* Ru ad-cluster of 3 atoms on a freestanding MoS2 sheet one layer thick, lacking one in 16 of its top S atoms, lowest total energy among the structures sampled, no cluster-surface reaction: r2SCAN+rVV10 (remark: this method missed its lab check) ΔE per atom relative to bulk metal 2.28 eV, binding energy per atom relative to free atoms (positive = bound) 4.39 eV
* cluster of 3 Ir atoms on adsorbate-free Si(100) in the p(2×2) buckled-dimer reconstruction, most stable isomer identified, with any surface reaction: r2SCAN+rVV10 (remark: this method missed its lab check; an atom lies within the surface; it reacts with the surface, and a lower structure may well be missing) ΔE per atom relative to bulk metal 0.05 eV, binding energy per atom relative to free atoms (positive = bound) 7.52 eV
* Mo_6/TiN(111)-Ti (clean surface, Ti-terminated), lowest total energy among the structures sampled, no cluster-surface reaction: RPBE (remark: the same calculation in r2SCAN+rVV10 missed its lab check; a larger cell may hold a lower, longer shape; the slab's magnetism may be an artefact) ΔE per atom relative to bulk metal 0.77 eV, binding energy per atom relative to free atoms (positive = bound) 4.88 eV, splitting energy into 4-atom + 2-atom adsorbed clusters 0.74 eV, splitting energy into 3-atom + 3-atom adsorbed clusters 1.22 eV